{"compound": "Gd₂RhAl₃ intermetallic", "space_group": "P6₃/mmc, No. 194", "method": "PBE", "E_f [eV atom⁻¹]": -0.7}
{"compound": "TiFeRh₂ intermetallic", "space_group": "Fm-3m, No. 225", "method": "r2SCAN", "E_f [eV atom⁻¹]": -0.5}
{"compound": "P₄Br₆Cl₈", "space_group": "P1, No. 1", "method": "r2SCAN+D4", "E_f [eV atom⁻¹]": -0.6}
{"compound": "YbCuAs", "space_group": "P63/mmc", "method": "r2SCAN", "E_f [eV atom⁻¹]": -1.0}
{"compound": "lithium magnesium palladium arsenide (Li₂MgPd₂As₂)", "space_group": "R-3m, No. 166", "method": "r2SCAN", "E_f [eV atom⁻¹]": -0.6}
{"compound": "L21 GaCoNi₂", "method": "r2SCAN", "E_f [eV atom⁻¹]": -0.2}
{"compound": "sodium ruthenium tantalum oxide (Na₂RuTaO₆)", "space_group": "P2₁/c, No. 14", "method": "r2SCAN", "E_f [eV atom⁻¹]": -2.1}
{"compound": "thallium nickel sulfide (TlNi₄S₄)", "space_group": "Cmmm, No. 65", "method": "PBE", "E_f [eV atom⁻¹]": -0.3}
{"compound": "MoCl₂ (molybdenum(II) chloride)", "space_group": "C2/m, No. 12", "method": "r2SCAN+U+rVV10", "E_f [eV atom⁻¹]": -1.0, "expt.": "MoCl2 (Cmce): formation enthalpy -288.4 kJ/mol (298 K)"}
{"compound": "CsCrCl2F", "space_group": "Cc", "method": "r2SCAN+U+rVV10", "E_f [eV atom⁻¹]": -2.2}
{"compound": "Mn7O6F2", "space_group": "P2/m", "method": "r2SCAN+U", "E_f [eV atom⁻¹]": -2.1}
{"compound": "Bi₄Ca₂O₇I₂", "space_group": "Cm, No. 8", "method": "r2SCAN+rVV10", "E_f [eV atom⁻¹]": -1.7}
{"compound": "barium calcium cadmium antimonide (BaCaCdSb₂)", "space_group": "Cmc2₁, No. 36", "method": "PBE", "E_f [eV atom⁻¹]": -0.9}
{"compound": "barium niobium oxide (Ba₃Nb₄O₁₂)", "space_group": "P4/mmm, No. 123", "method": "r2SCAN", "E_f [eV atom⁻¹]": -3.1}
{"compound": "Fe2Sc3B3O12", "space_group": "Ia-3d", "method": "r2SCAN+U", "E_f [eV atom⁻¹]": -2.8}
{"compound": "Li3MnPS", "space_group": "I212121", "method": "r2SCAN", "E_f [eV atom⁻¹]": -1.0}
{"compound": "copper iron fluoride (CuFeF₆)", "space_group": "P4₂nm, No. 102", "method": "r2SCAN", "E_f [eV atom⁻¹]": -2.1}
{"compound": "Te₂Br (ditellurium bromide)", "space_group": "I4/mmm, No. 139", "method": "rev-vdW-DF2", "E_f [eV atom⁻¹]": 0.0, "expt.": "Te2Br (phase not stated): formation enthalpy -48.2 kJ/mol (298 K, e.m.f. of galvanic cells)"}
{"compound": "BeSbF₅", "space_group": "P2₁, No. 4", "method": "r2SCAN", "E_f [eV atom⁻¹]": -2.9}
{"compound": "manganese molybdenum oxide (Mn₄Mo₃O₁₃)", "space_group": "R3, No. 146", "method": "r2SCAN+U", "E_f [eV atom⁻¹]": -1.9}
{"compound": "hafnium nickel rhodium arsenide (Hf₅Ni₄Rh₂As₆)", "space_group": "P1, No. 1", "method": "r2SCAN", "E_f [eV atom⁻¹]": -0.8}
{"compound": "V₂P (divanadium phosphide)", "space_group": "P4/nmm, No. 129", "method": "PBE", "E_f [eV atom⁻¹]": -0.8}
{"compound": "double perovskite MoMnBa₂O₆", "method": "r2SCAN", "E_f [eV atom⁻¹]": -2.7}
{"compound": "calcium magnesium molybdenum oxide (Ca₂MgMoO₆)", "space_group": "R3, No. 146", "method": "r2SCAN", "E_f [eV atom⁻¹]": -2.9}